We ran r2SCAN+rVV10 on copper(I) sulfide [P42<sub>1</sub>2] and found that its computed difference between the minimum direct gap and the fundamental band gap of the freestanding monolayer is 0.00 eV, its ionisation energy of a free-standing layer is 5.48 eV, its vacuum potential step across an isolated monolayer is 0.00 eV, its computed band gap increase from bulk to freestanding monolayer is 0.09 eV and its net magnetic moment per unit area of a freestanding monolayer is 0 μB per nm². When calcium zinc oxysulfide [P3m1] is calculated with r2SCANh, the V/N is 17.2 Å^3/atom. We ran r2SCAN+rVV10 on BiPtI [F-43m] and found that its heat of formation is -0.28 eV/atom. We ran r2SCAN on LaAu<sub>2</sub>InSi [I4mm] and found that its compression modulus is 97 GPa. We ran PBE on LiAg<sub>2</sub>Ge [Fm-3m] and found that its computed energy gap is 0.00 eV. When CoS [F-43m] (double counting: following, kelvin: 600) is calculated with PBEsol+DMFT at 600 K, the spectral weight on magnetic ions normalised to the total at the poorer edge of the DMFT energy gap, assigned 0 if there is no gap or a broad band sets it is 54 %. We ran r2SCAN+rVV10 on RbPaSe<sub>3</sub> [P6<sub>3</sub>cm] (no spin) and found that its mass density is 5.40 g/cm³ and its cohesive energy is 4.66 eV/atom. When Cs2GeI2Cl2 [Fmm2] is calculated with HSEsol, the heat of formation is -1.40 eV/atom.